rSCAN predicts that Ba4CuAuAs2 in P4/mmm has a formation energy of -0.90 eV/atom.
r²SCAN predicts that Hg₂Cd₂S₃Te in P4mm has a formation energy of -0.33 eV/atom.
r²SCAN gives NbS₃ in Cmcm (remark: doubtful: it includes the strain energy of another functional's geometry) a formation energy of -0.92 eV/atom.
r²SCAN gives TaIrGe in P4̄3m a formation energy of -0.38 eV/atom.
PET-OMat-S (machine-learned potential) predicts that Y₃Co₄As₄ in Immm has a formation energy of -0.82 eV/atom.
LAK gives Ti4N3 in I4/mmm a formation energy of -1.62 eV/atom.
HSE06 predicts that Zr₄HfMoN₆ in C2/m has a formation energy of -1.29 eV/atom.
r²SCAN predicts that Ti₃P in I4̄ has a formation energy of -0.92 eV/atom.
LDA predicts that Cs₃TaSe₄ in I4̄2m has a formation energy of -1.13 eV/atom.
PET-OMat-S (machine-learned potential) gives GdRhGa in P-62m a formation energy of -0.84 eV/atom.
r²SCAN gives In3B2AsSb4 in Imm2 a formation energy of 0.21 eV/atom.
HSE06 predicts that BiVCl₆ in R3̄ (remark: doubtful: it includes the strain energy of another functional's geometry) has a formation energy of -1.27 eV/atom.